Computed values

DD-RSH-CAM gives ruthenium replacing scandium in cubic scandia (on the 8a site with 6 O neighbours at a mean 2.12 Å) a r_min(Ru–O), charge state q = -3 of 2.16 Å, a Ru dopant offset from the lattice site at q = -3 of 0.76 Å, a r_min(Ru–O), charge state q = -4 of 2.03 Å, a Ru dopant offset from the lattice site at q = -4 of 1.18 Å, a r_min(Ru–O), charge state q = -5 of 2.07 Å and a Ru dopant offset from the lattice site at q = -5 of 1.22 Å.